otherwise H-passivated Si(001)-2×1 surface with rebonded SB steps, reaction Si3H8(g) → SiH(SiH3)2* + H* (dissociative adsorption) at the two atoms of the upper terrace's last dimer (bare Si and bare Si), 4.73 nm² cell
functional: transition-state theory on rev-vdW-DF2//r2SCAN+rVV10
remark: r2SCAN+rVV10 missed its lab check on barriers
log10 of the rate in s⁻¹ per unoccupied site for gas-phase reactant at 1 Torr crossing the barrier at 400 °C: 2.0
log10 of the rate in s⁻¹ per unoccupied site for gas-phase reactant at 1 Torr crossing the barrier at 600 °C: 1.8
log10 of the rate in s⁻¹ per unoccupied site for gas-phase reactant at 1 Torr crossing the barrier at 800 °C: 1.6
log10 of the rate in s⁻¹ per unoccupied site for gas-phase reactant at 1 Torr crossing the barrier at 1000 °C: 1.6
log10 k<sub>ads</sub>→TS (k in s⁻¹) at 400 °C: 10.3
log10 k<sub>ads</sub>→TS (k in s⁻¹) at 600 °C: 10.7

OH-terminated amorphous SiO<sub>2</sub> (4.1 OH/nm²), reaction O-Si(OEt)3* + H2O → O-Si(OH)(OEt)2* + EtOH (co-reactant's ligand exchange; following O-H* + Si(OEt)4 → O-Si(OEt)3* + EtOH; the grafted Si is bonded to one O of the surface), 1.45 nm² cell
functional: transition-state theory on RPBE//r2SCAN+rVV10
remark: r2SCAN+rVV10 missed its lab check on barriers; a higher saddle may lie on the way; a lower path may exist; one patch of a glass that a learned potential made
log10 of the rate in s⁻¹ per unoccupied site for gas-phase reactant at 1 Torr crossing the barrier at 100 °C: -13.5
log10 of the rate in s⁻¹ per unoccupied site for gas-phase reactant at 1 Torr crossing the barrier at 200 °C: -10.4
log10 of the rate in s⁻¹ per unoccupied site for gas-phase reactant at 1 Torr crossing the barrier at 300 °C: -8.4
log10 of the rate in s⁻¹ per unoccupied site for gas-phase reactant at 1 Torr crossing the barrier at 400 °C: -7.0